Simulation summary

Task: estimate the HSE06@PBE result for Ca3PbF8 in P4/mmm.
Answer: calculated smallest valence-to-conduction band gap at the same k-point 6.058 eV

Q: What does PBE0@PBE give for tetragonal SnLiKN2 in P-4m2?
A: The calculated smallest valence-to-conduction band gap at the same k-point is 2.187 eV.

In the lab, unstrained Ag2O (Pn-3m) shows a band gap of 1.2 eV (300 K).
Task: estimate the HSE03 result for cuprite-type Ag$_{2}$O (+1.6% uniaxial strain along [110], other dimensions held).
Answer: calculated smallest valence-to-conduction band gap at the same k-point 0.843 eV

Task: estimate the r2SCAN+rVV10 result for K$_2$PbSnCl$_6$ in P4/mmm, no. 123.
Answer: calculated smallest valence-to-conduction band gap at the same k-point 1.352 eV

In the lab, AlP (F-43m) shows a smallest direct gap of 3.6 eV (cubic, 4.2 K, at Γ point).
Q: What does RPBE give for B3 AlP?
A: The calculated smallest valence-to-conduction band gap at the same k-point is 3.026 eV.

Q: What does PBEsol give for Ti2SiO6 in C2 (-1% uniaxial strain along [001])?
A: The calculated smallest valence-to-conduction band gap at the same k-point is 3.748 eV.

Task: estimate the LDA+U result for Sn$_{2}$HfGeO$_{8}$ in P2/m.
Answer: calculated smallest valence-to-conduction band gap at the same k-point 0.934 eV

Task: estimate the PBE0 result for Ga$_{4}$Tl$_{4}$S$_{3}$Se$_{5}$ in P3m1.
Answer: calculated smallest valence-to-conduction band gap at the same k-point 1.294 eV

Task: estimate the PBEsol+D3 result for cubic TlCsCl$_{3}$ in Fm$\bar{3}$m (+3% uniaxial strain along [111]).
Answer: calculated smallest valence-to-conduction band gap at the same k-point 1.074 eV

Q: What does PBE give for YScAl2O6 in P-3m1?
A: The calculated smallest valence-to-conduction band gap at the same k-point is 4.136 eV.

Experimentally, TiBaO3 (tetragonal, P4mm) has a smallest direct gap of 3.13 eV (single crystal, 298 K, from k^2 extrapolation, optical absorption edge).
Task: estimate the HSEsol result for TiBaO$_{3}$ in Amm2.
Answer: calculated smallest valence-to-conduction band gap at the same k-point 4.353 eV

Q: What does HSE06@PBE give for RbBiF4 in R-3m?
A: The calculated smallest valence-to-conduction band gap at the same k-point is 6.137 eV.